Simulation summary

ZrVO4 (I41md)
functional: r2SCAN+U
magnetic moment on the vanadium atom: 0.83 Bohr magnetons

Ag2IrBr4F2 (C2/m)
functional: r2SCAN+rVV10
magnetic moment on the iridium atom: 0.39 Bohr magnetons
magnetic moment on the bromine atom: 0.04 Bohr magnetons
magnetic moment on the fluorine atom: 0.08 Bohr magnetons

KCuMnSe2S (Cmcm)
functional: r2SCAN
magnetic moment on the copper atom: -0.15 Bohr magnetons
magnetic moment on the manganese atom: 3.69 Bohr magnetons
magnetic moment on the selenium atom: -0.13 Bohr magnetons
magnetic moment on the sulfur atom: -0.13 Bohr magnetons

Pd3PtAu2 (P4/mmm)
functional: r2SCAN
magnetic moment on the platinum atom: 0.45 Bohr magnetons

Pd5Pt (Cmmm)
functional: r2SCAN
magnetic moment on the platinum atom: 0.43 Bohr magnetons

MnNiCu2 (P4/mmm)
functional: r2SCAN
magnetic moment on the manganese atom: 3.82 Bohr magnetons
magnetic moment on the nickel atom: 0.66 Bohr magnetons
magnetic moment on the copper atom: 0.12 Bohr magnetons

Cm3CoAl3Ge2 (P-62m)
functional: r2SCAN
magnetic moment per Cm site: 6.75 Bohr magnetons
magnetic moment on the cobalt atom: 0.43 Bohr magnetons
magnetic moment on the aluminum atom: -0.03 Bohr magnetons
magnetic moment on the germanium atom: -0.09 Bohr magnetons

Na2LiCeI6 (R3)
functional: r2SCAN+U
magnetic moment on the cerium atom: 1.03 Bohr magnetons

VMo2Cr3 (Cmmm)
functional: r2SCAN
magnetic moment on the vanadium atom: -1.15 Bohr magnetons
magnetic moment on the molybdenum atom: -0.59 Bohr magnetons

FeRh4PdGa2 (P4/mmm)
functional: r2SCAN
magnetic moment on the iron atom: 3.41 Bohr magnetons
magnetic moment on the rhodium atom: 0.61 Bohr magnetons
magnetic moment on the palladium atom: 0.36 Bohr magnetons

Mn2Cr(PO4)3 (C2/c)
functional: r2SCAN+U
magnetic moment on the chromium atom: 2.49 Bohr magnetons

K2Zn3RhF12 (C2/m)
functional: r2SCAN
magnetic moment on the rhodium atom: 0.55 Bohr magnetons